Simulation summary

G₀W₀@PBE run on B3 BeSe, at the r²SCAN equilibrium geometry finished: calculated direct band gap = 5.76 eV; vs measured: smallest direct gap 5.5 eV (zincblende, direct gap at zone centre)
HSEsol run on LiCa3OsO6 (R-3c) finished: ΔHf = -2.4 eV atom⁻¹